The band of the bend of OH bonded to Al and Si (one mode per cell) at the reacting site after the step Al-O-H* + HfCl4 → Al-O-HfCl3* + HCl (earlier: AlMe3 monomer binds at O-H and loses Me as CH4, then H2O replaces the grafted group's Me with OH, releasing CH4 (twice)) on α-cristobalite SiO2(101) with 4.9 single silanols per nm² (1.6 nm² cell) was studied in r2SCAN+rVV10 (remark: such values missed their lab check in r2SCAN+rVV10; the product may have lower forms), where its wave number (harmonic) equals 1213 cm^-1 and its harmonic wavenumber after deuteration (H → D) equals 927 cm^-1.